Computed values

Q: What does PBEsol on HSE06 bands with spin–orbit coupling give for Be1 Se1 Te1 Zn1 (No. 160)?
A: The basal-plane μp at 300 K is 316.5 cm²/(V s), the mobility of holes in the c direction at 300 K is 94.94 cm²/(V s), the in-plane averaged hole mobility μh (strained plane, T = 300 K) is 316.5 cm²/(V s) and the mobility of holes along the normal to the strained plane at T = 300 K is 94.94 cm²/(V s).

Experiment gives Ga0.5Al0.5N (alloy, wurtzite, P63mc) a hole mobility of 2.7 cm²/(V s) (film, 2.2e+17 carriers per cm³, p-type, Mg-doped, on AlN/sapphire template).
Q: What does PBEsol on HSE06 bands with spin–orbit coupling give for ordered Ga0.5Al0.5N (No. 160)?
A: The basal-plane μp at 300 K is 83.22 cm²/(V s), the mobility of holes in the c direction at 300 K is 16.11 cm²/(V s), the hole mobility along the stress direction at 300 K is 83.22 cm²/(V s) and the μp (⊥ stress, avg., 300 K) is 49.67 cm²/(V s).

In experiments on InN (P63mc), the hole mobility is 30 cm²/(V s) (wurtzite, 300 K).
Task: estimate the PBEsol on HSE06 bands with spin–orbit coupling result for wurtzite InN.
Answer: basal-plane μp at 300 K 56.84 cm²/(V s), mobility of holes in the c direction at 300 K 41.41 cm²/(V s), in-plane averaged hole mobility μh (strained plane, T = 300 K) 56.84 cm²/(V s) and mobility of holes along the normal to the strained plane at T = 300 K 41.41 cm²/(V s)